DFT results

DFT-r2SCAN run on Rh (Fm-3m), Zr on Rh's site (remark: the same calculation in PBEsol missed its lab check) finished: relaxation volume = 6.3 Å^3, slope of the defect formation energy versus biaxial strain in the (111) plane (tensile positive) = -162 meV/%, ∂E_form/∂ε for [100] uniaxial loading with free lateral relaxation, tensile strain positive = -43 meV/%
LAK on r2SCAN geometries run on non-crystalline In–Ga–Zn oxide with [In]:[Ga]:[Zn] = 3:1:1, In atom (bonded to 5 O; 2.69 Å from the defect) at an O vacancy holding two H (charge 0; as two H on metals; the missing O was bonded to 3 In and 1 Ga; nearest metals Ga at 1.8 Å, In at 2.3 Å, In at 2.7 Å, In at 2.7 Å and In at 3.4 Å) (remark: such values missed their lab check, which had only other elements; a learned potential made the glass; the sign means little, as η is near 1) finished: C_Q(¹¹⁵In) = -372 MHz
r2SCAN+rVV10 run on polar orthorhombic (Pca21) Hf0.5Zr0.5O2 with Ca on 3.12% of the cation sites and compensating vacancies on 1.56% of the O sites, clamped to the polar phase's (001) plane at -2% biaxial strain, in its own lowest orientation, one quasi-random Zr16Hf15CaO63 cell finished: Q_Bader(Ca), mean = 1.58 e, Q_Bader(Hf), mean = 2.73 e, Q_Bader(Zr), mean = 2.68 e, Q_Bader(O), mean = -1.36 e
DFT-r2SCAN run on α-quartz SiO2 (P3221), Sn on Si's site next to a vacancy of O, net spin 1 μB at charge +1 and 0 μB at charge 0 (remark: one charge is never the lowest (negative U); from an extrapolated curve; such values missed their lab check) finished: structural relaxation energy of the q = +1 state from the atomic positions of the q = 0 state = 1.77 eV
LAK on r2SCAN geometries run on non-crystalline In–Ga–Zn oxide with [In]:[Ga]:[Zn] = 3:2:1, Ga atom (neighbours O at 1.85, 1.85 and 1.89 Å; H at 1.60 Å; nearest metal Ga at 3.03 Å; 1.6 Å from the defect) at an O vacancy holding one H (charge +1; as H on metal; the missing O was bonded to 2 In, 1 Ga and 1 Zn; nearest metals Ga at 1.9 Å, Zn at 2.5 Å, In at 2.7 Å, In at 3.1 Å and In at 3.6 Å) (remark: such values missed their lab check; a learned potential made the glass) finished: ⁷¹Ga QCC (C_Q) = 22.2 MHz, quadrupole asymmetry parameter η = 0.21
transition-state theory on CCSD(T)//PBE0-D3(BJ) run on gas-phase reaction P(OMe)3 → PH(OMe)2 + HCHO (remark: not checked against measurements) finished: log10 of the high-pressure-limit rate constant in s⁻¹ at 200 °C = -18.4, log10 of the high-pressure-limit rate constant in s⁻¹ at 300 °C = -12.9, log10 of the high-pressure-limit rate constant in s⁻¹ at 400 °C = -9.0
DFT-r2SCAN run on CuAl2 (I4/mcm), P trapped at a vacancy of Cu, P next to 2 Cu and 8 Al (remark: not checked against measurements) finished: binding energy Eb between the vacancy and the P interstitial (zero-point vibrations omitted, positive if binding is favourable) = 1.21 eV, ZPE-corrected binding energy of interstitial phosphorus to the vacancy (positive for attraction) = 1.23 eV
PBEsol + Boltzmann transport with a constant mean free path run on Lu5Ge3 (P63/mcm), r2SCAN structure (remark: the same calculation in r2SCAN missed its lab check) finished: low-field ordinary Hall constant at 295 K for a field applied along the a direction (positive if hole-like) = -5.17 ×10⁻¹⁰ m³/C, normal Hall coefficient at 295 K in a weak magnetic field parallel to c (negative for n-type conduction) = -27.3 ×10⁻¹⁰ m³/C, orientationally averaged weak-field ordinary Hall coefficient at 295 K = -12.5 ×10⁻¹⁰ m³/C
ωB97M-V//ωB97X-D3(BJ) run on gas-phase ligand-exchange reaction HfF4 + Al(C2H5)3 → Hf(C2H5)F3 + Al(C2H5)2F (remark: not checked against measurements; one step's saddle wasn't found in DFT) finished: TS enthalpy at 298 K relative to separated reactants (singlet pathway, step 2 of 2) = -53.4 kJ/mol
B2GP-PLYP-D3(BJ)//ωB97X-D3(BJ) run on dissociative ionization of gaseous IrO(OH)2 to IrO(OH)⁺ + OH + 2e⁻ by electron impact (remark: not checked against measurements) finished: thermochemical reaction threshold ΔE(0 K) = 12.51 eV
ωB97M-V/SMD//B3LYP-D4 with 12 explicit outer waters run on water-solvated [CrOF4(H2O)] complex, octahedral structure, 2S + 1 = 1 finished: intrinsic atomic orbital charge summed over the explicit outer waters = 0.13 e
r2SCAN with HSE06 band edges + a polaron self-interaction correction run on ordered Ga0.125Al0.875N (Cm), Hf replacing Ga, ordered phase of the alloy (remark: this method missed its lab check on levels) finished: zero-phonon line (ZPL) for hole capture at q = 0 = 4.58 eV, relaxation energy for hole capture in charge state 0 = 0.72 eV, avg. phonon energy (h⁺ capture at q = 0) = 80 meV, S (Huang–Rhys, lower bound) for h⁺ capture at q = 0 = 9.0, classical NMP hole-capture barrier (initial charge state 0) = 5.16 eV, emission linewidth at room temperature for hole capture by the 0 charge state = 0.59 eV
B2GP-PLYP-D3(BJ)//ωB97X-D3(BJ) run on gas-phase dissociative ionization e⁻ + VCl3(NHMe) → VCl3 + NHMe⁺ (rearranged) + 2 e⁻ (remark: not checked against measurements; spin-contaminated) finished: thermochemical reaction threshold ΔE(0 K) = 8.45 eV
r2SCAN+rVV10 on r2SCAN geometries run on extra Al atom in porous organosilicate glass (SiCOH) with two methyl groups to three Si, q = +1, mean over supercells (remark: not checked against measurements; the glass is a bond-switching model) finished: migration barrier over 10 Å from the lowest-energy site = 3.59 eV
optB88-vdW//rev-vdW-DF2 run on BBB on Al/Ni-terminated NiAl(110) (remark: the same calculation in rev-vdW-DF2 missed its lab check) finished: formation energy referenced to gas-phase BH3 and H2 = -0.88 eV
a collision-limit estimate on CCSD(T)//PBE0-D3(BJ) run on gas-phase reaction GaMe2(OEt) → GaMe2 + OEt (remark: not checked against measurements) finished: maximum possible log10 k∞ at 200 °C, k∞ in s⁻¹ = -25.9, maximum possible log10 k∞ at 300 °C, k∞ in s⁻¹ = -18.0, maximum possible log10 k∞ at 400 °C, k∞ in s⁻¹ = -12.4